First-principles data

Within PBEsol, orthorhombic AuLaSe<sub>2</sub> in Pnnm is found to have an orientationally averaged effective hole mass (harmonic average) of 0.639 m_0.

Within r²SCAN+D3(BJ), trigonal Ga<sub>7</sub>InSe<sub>5</sub>S<sub>3</sub> in P3m1 ((0001) biaxial strain, ε<sub>∥</sub> = -4.5%, ε<sub>⊥</sub> = 0) is found to have an orientationally averaged effective hole mass (harmonic average) of 0.444 m_0, an E<sub>strained</sub> − E<sub>unstrained</sub> of 45.82 meV per atom and a mean in-plane normal stress in the tension-positive convention of -7.422 GPa.

Within rMS-RPBEl, orthorhombic HgCdMgS<sub>3</sub> in C222 is found to have an orientationally averaged effective hole mass (harmonic average) of 0.472 m_0 and a relative energy E<sub>rel</sub> (reference: Imm2 ordering) of 0.682 meV per atom.

orthorhombic YSiNO<sub>2</sub> in Imma was studied in PBEsol, where its orientationally averaged effective hole mass (harmonic average) equals 0.587 m_0.

Within r²SCAN, cubic PtN<sub>2</sub> in Pa-3 (-1.6% equibiaxial strain in (001)) (remark: doubtful) is found to have an orientationally averaged effective hole mass (harmonic average) of 0.264 m_0.

triclinic SbPbF<sub>7</sub> in P-1 (at a pressure of 4 GPa) was studied in rVV10 (remark: doubtful), where its orientationally averaged effective hole mass (harmonic average) equals 2.930 m_0.

KLi2IrH6 in P-3m1 was studied in LDA, where its orientationally averaged effective hole mass (harmonic average) equals 0.999 m_0, its G<sub>VRH</sub> equals 10.09 GPa, its Hill-averaged Young's modulus equals 26.56 GPa, its elastic constant C<sub>11</sub> equals 58.18 GPa and its elastic constant C<sub>12</sub> equals 9.93 GPa.

monoclinic Nb<sub>2</sub>FeS<sub>6</sub> in Cm (uniaxially strained by -1.6% along [010]) was studied in r²SCAN+D3(BJ) (remark: doubtful: two programs disagree under rVV10), where its orientationally averaged effective hole mass (harmonic average) equals 3.363 m_0.

Within WC, monoclinic AlCuMgTe<sub>3</sub> in Cm (remark: doubtful) is found to have an orientationally averaged effective hole mass (harmonic average) of 0.624 m_0.

Within rev-vdW-DF2, monoclinic As<sub>2</sub>OS<sub>2</sub> in C2/m (remark: doubtful) is found to have an orientationally averaged effective hole mass (harmonic average) of 0.976 m_0.

rhombohedral NbKO<sub>3</sub> (+1.5% shear deformation between [11-20] and [1-100]) was studied in HSE06 (remark: doubtful), where its orientationally averaged effective hole mass (harmonic average) equals 1.508 m_0.

Within rVV10, triclinic C<sub>20</sub>H<sub>14</sub>MnO<sub>10</sub> in P-1 (remark: doubtful) is found to have an orientationally averaged effective hole mass (harmonic average) of 6.919 m_0.